DFT results

formula, system, theory, remark, eigenvalue of A(²⁹Si) closest to zero [MHz], middle principal silicon-29 HFC value by magnitude [MHz], silicon-29 hyperfine interaction along the principal axis of strongest coupling [MHz]
4H-carborundum, "Pd_{Si} defect, 4H polytype, charge +1, spin 1/2, on the hexagonal site of Si, about C3v symmetry, nucleus: Si with 4 C at 1.88 to 1.89 Å, 4.63 Å from the atom with the most spin, mean of 3 alike", HSE06, the isotropic part lacks core polarization, -2.89, -3.00, -5.11